## trigonal Al3AsSb2 [P3m1, No. 156], substitutional tellurium impurity at the arsenic site (site 1 of 2), 12.5% Te doping
PBEsol results
calculated gap between filled and empty levels: 0.000 eV
calculated widest gap near the Fermi level: 0.204 eV

## monoclinic Pb5Sn3Se8 (lead tin selenide) [P2/m, No. 10]
HSEsol results
calculated gap between filled and empty levels: 0.177 eV

## orthorhombic SnGeS2 [Pmn2_1, No. 31], substitutional bismuth impurity at the tin site, 25% Bi doping
rev-vdW-DF2 results
calculated gap between filled and empty levels: 0.000 eV

## MoTe4Br [P-1], Cl substituting for Te (site 3 of 4), 1 in 16
r²SCAN+rVV10 results
calculated gap between filled and empty levels: 0.490 eV

## rhombohedral In4PAs3 [R3m, No. 160]
AM05 results
calculated gap between filled and empty levels: 0.000 eV

## triclinic Sb4Se3Te3 [P-1, No. 2]
PBEsol+D3(BJ) results
calculated gap between filled and empty levels: 0.000 eV

## InAlSeTe [P3m1], Sb substituting for Se (next to 3 Al), 25% Sb
r2SCAN results
calculated gap between filled and empty levels: 0.000 eV

## Sc9Al6C2N13 [Cm], far pair
r²SCANh results
remark: doubtful: the moment doesn't fit the electron count, so bands are partly filled on this k-mesh
calculated gap between filled and empty levels: 0.000 eV
net spin moment of the cell: 0.750 μB
largest spin moment on one atom: 0.324 μB